DFT results

Formula	Symmetry	Theory	Curie-Weiss temperature θ_CW [K]
Ba3CuRu2O9	C2/m	r²SCAN	-405